Si10GeCSn8 in P1, no. 1
functional: PBE
ΔE_mix vs. Cm Si5GeSn4 and Cm Si5CSn4: 12.18 meV per atom